Calculated properties

* AgInTe2 [R3m], temperature: 300, bands: hse06, doping: 20: Boltzmann transport in two models of scattering (r²SCAN's bands fitted to HSE06's, with spin-orbit coupling) two-signed Seebeck coefficient at 300 K 0.0 μV/K
* HgCdTeSe [R3m], temperature: 300, bands: hse06, doping: 20: Boltzmann transport in two models of scattering (r²SCAN's bands fitted to HSE06's, with spin-orbit coupling) two-signed Seebeck coefficient at 300 K -45 μV/K
* La2GeS [I4_1/amd], temperature: 300, bands: hse06, doping: 20: Boltzmann transport in two models of scattering (r²SCAN's bands fitted to HSE06's, with spin-orbit coupling) two-signed Seebeck coefficient at 300 K -3 μV/K
* LaScPd2Bi2 [R3m], temperature: 300, bands: hse06, doping: 20: Boltzmann transport in two models of scattering (r²SCAN's bands fitted to HSE06's, with spin-orbit coupling) two-signed Seebeck coefficient at 300 K -76 μV/K